[SevenNet-0 (machine-learned potential)] Mg3O2Se (space group P-3m1), F substituting for O, 1 in 8: ΔE_sub = 0.89 eV
[PET-OMAD-S (machine-learned potential)] trigonal MgTe3Zn2 (space group #156), As-on-Te substitution (As_Te) (next to 4 Zn), 1/12 substitution: ΔE_sub = 1.06 eV
[PBE+D4] wurtzite SZn, Br-on-S substitution (Br_S), 1/18 substitution (remark: doubtful: it includes the strain energy of another functional's geometry): ΔE_sub = 2.14 eV
[PET-MAD-S 1.6 (machine-learned potential)] monoclinic CNbTa (space group #12), F-on-C substitution (F_C), (11-20)-oriented, in-plane biaxial strain of +1.5%, 1 of 8 sites doped: ΔE_sub = 0.31 eV
[GGA-PBE] tetragonal Ca2Ge (space group #139), K-on-Ca substitution (K_Ca), (001)-oriented, in-plane biaxial strain of +1.5%, 1 of 16 sites doped: ΔE_sub = 1.78 eV
[GGA-PBEsol] BaSrSi4 (space group P2/m), Rb substituting for Ba, 1 in 4: ΔE_sub = 1.61 eV
[PET-OMat-S (machine-learned potential)] orthorhombic Al2As3Ga2Sb (space group #25), Se-on-Sb substitution (Se_Sb), 1/4 substitution: ΔE_sub = -0.87 eV
[r²SCAN+rVV10] monoclinic Al8As7Sb (space group #5), Ga-on-Al substitution (Ga_Al) (site 2 of 4), 1/16 substitution: ΔE_sub = 0.29 eV
[optB88-vdW] InBP2 (space group P-4m2, #115), Zn on the B site, 1 of 8 replaced (remark: doubtful: it includes the strain energy of another functional's geometry): ΔE_sub = -1.23 eV
[GGA-PBEsol] α-Sn, substitutional P atom (P_Sn), 1/32 substitution (remark: doubtful): ΔE_sub = 0.52 eV
[GGA-PBE] NbPbS2 (space group P63/mmc), Te substituting for S, 1 in 16 (remark: doubtful: it includes the strain energy of another functional's geometry): ΔE_sub = 1.59 eV
[PET-OMAD-S (machine-learned potential)] rhombohedral Au3K3Sb2 (space group #166), Ge-on-Sb substitution (Ge_Sb), 1/8 substitution: ΔE_sub = 0.69 eV